Simulation summary

crystal & symmetry & functional & remark & energy relative to the composition-weighted average of Sn$_3$Ge$_3$Se$_4$Te$_2$ and Sn$_3$Ge$_3$S$_4$Te$_2$ in their Cm forms [meV/atom] \\
\hline
Sn$_3$Ge$_3$SeS$_3$Te$_2$ & Cm & SG4 & doubtful: it includes the strain energy of another functional's geometry & 5.955 \\